wurtzite gallium mononitride (P63mc, No. 186), nitrogen-boron pair (N_{i}–B_{Ga}), charge +3, Cs symmetry, atom: the defect's N, with 2 N and 1 B as neighbours
functional: r2SCAN
largest wavenumber from the one-atom partial Hessian (rest of the lattice frozen): 1093 1/cm
single-atom vibrational frequency along the axis of intermediate stiffness with all other atoms frozen: 931 1/cm
ν̃_E (softest axis, all other atoms fixed): 646 1/cm

HfO2 (Pca21), Ti on Hf's site next to interstitial H, charge -2, C1 symmetry, atom: the defect's H, with 3 Hf and 5 O as neighbours
functional: r2SCAN
largest wavenumber from the one-atom partial Hessian (rest of the lattice frozen): 1568 1/cm
single-atom vibrational frequency along the axis of intermediate stiffness with all other atoms frozen: 1386 1/cm
ν̃_E (softest axis, all other atoms fixed): 1068 1/cm